Calculated properties

compound & space group & system & theory & remark & result \\
\hline
A15 Ta3Sb & - & - & PBE & - & DOS within ~0.4 eV of EF 0.470 states/eV per atom \\
NbTaN & P1, No. 1 & - & PBEsol & - & DOS within ~0.4 eV of EF 0.391 states/eV per atom; energy of mixing ΔE_mix (reference states: Nb2N and Ta2N, both in space group P-31m) -4.660 meV per atom \\
B1 lanthanum monoselenide & - & S substitutional on Se (SSe), 1 out of 16 & PBE & - & DOS within ~0.4 eV of EF 0.621 states/eV per atom \\
In3Ag2 & P-3m1, No. 164 & - & PBE & - & DOS within ~0.4 eV of EF 0.345 states/eV per atom \\
SnPtCdLi & F-43m, No. 216 & - & PBEsol & - & DOS within ~0.4 eV of EF 0.257 states/eV per atom \\
Ti3ScN4 & Cmmm, No. 65 & C substitutional on N (CN) (next to 1 Sc and 5 Ti), with 25% carbon & WC & - & DOS within ~0.4 eV of EF 0.310 states/eV per atom \\
TaSi4C5 & P3m1, No. 156 & neutral C vacancy (VC) (site 1 of 5), 40-site supercell & PBE & - & DOS within ~0.4 eV of EF 0.178 states/eV per atom \\
NbWAl6 & P4/mmm & - & PBEsol & - & DOS within ~0.4 eV of EF 0.434 states/eV per atom \\
LiB4Ge & Pmmm & Pb substituting for Li, 1 in 4 & PBE+D3 & - & DOS within ~0.4 eV of EF 0.259 states/eV per atom \\
Ta & Im-3m & - & LDA & - & DOS within ~0.4 eV of EF 1.251 states/eV per atom \\
HfTiC2 & R-3m & neutral Hf vacancy, 28-atom cell & r²SCAN & - & DOS within ~0.4 eV of EF 0.268 states/eV per atom \\
ordered Sr0.5Ca0.5Cd & Fm-3m, No. 225 & - & revPBE & - & DOS within ~0.4 eV of EF 0.754 states/eV per atom; energy of mixing ΔE_mix (reference states: SrCd and CaCd, both in space group Pm-3m) 9.879 meV per atom \\
CuAl & P6_3/mmc, No. 194 & Au substitutional on Cu (AuCu), 1 out of 18 & PBEsol & doubtful & DOS within ~0.4 eV of EF 0.236 states/eV per atom \\
W3MoSi8 & P2/m & - & LAK & - & DOS within ~0.4 eV of EF 0.092 states/eV per atom \\
WHf4C5 & R-3m, No. 166 & neutral Hf vacancy (VHf) (site 2 of 2), 30-site supercell & PBEsol & - & DOS within ~0.4 eV of EF 0.377 states/eV per atom \\
Al3CuNiPt & P4mm, No. 99 & - & LDA & - & DOS within ~0.4 eV of EF 0.303 states/eV per atom \\
AcN & P63mc & La substituting for Ac, 1 in 18 & PBEsol & - & DOS within ~0.4 eV of EF 0.100 states/eV per atom \\
FeReAs & P-62m, No. 189 & Ni substitutional on Fe (NiFe), with 16.7% nickel & LDA & - & DOS within ~0.4 eV of EF 0.816 states/eV per atom; spin polarization near the Fermi level 1.00 %; total spin moment per cell 1.376 μB; largest local magnetic moment (spin contribution) 0.661 μB \\
dhcp aluminum & P6_3/mmc, No. 194 & neutral vacancy (VAl) (site 1 of 2), 36-site supercell & LAK & - & DOS within ~0.4 eV of EF 0.374 states/eV per atom \\
zirconium nitride & P6_3/mmc, No. 194 & neutral B at an interstitial site (B_i), 36-site supercell & PBE & - & DOS within ~0.4 eV of EF 0.273 states/eV per atom \\
TiZrHfN3 & P3m1, No. 156 & P substitutional on N (PN) (next to 3 Hf and 3 Zr), with 8.33% phosphorus & r²SCAN & - & DOS within ~0.4 eV of EF 0.357 states/eV per atom \\
Mg5In & P-62m & Si substituting for In, 1 in 6 & PBEsol & - & DOS within ~0.4 eV of EF 0.393 states/eV per atom \\
W2Ta & Fmmm, No. 69 & - & PBE & - & DOS within ~0.4 eV of EF 0.496 states/eV per atom \\
NbHf2TiC4 & P-1, No. 2 & B substitutional on C (BC) (next to 3 Hf, 1 Nb and 2 Ti), 1 out of 16 & r²SCAN & - & DOS within ~0.4 eV of EF 0.208 states/eV per atom \\